{"compound": "monolayer of NbOBr2 isostructural with NbOI2", "system": "at -2% strain along the halogen-bridged axis with the other axis held, uniform polarization reversal at fixed lattice, s is the path length over all atoms", "method": "r2SCAN+rVV10", "remark": "not checked against measurements", "polar displacement of the metals along the metal-oxygen chain axis at s = 0.04 Å [Å]": 0.10, "polar displacement of the metals along the metal-oxygen chain axis at s = 0.09 Å [Å]": 0.08, "polar displacement of the metals along the metal-oxygen chain axis at s = 0.14 Å [Å]": 0.05, "polar displacement of the metals along the metal-oxygen chain axis at s = 0.2 Å [Å]": 0.01, "polar displacement of the metals along the metal-oxygen chain axis at s = 0.25 Å [Å]": 0.00}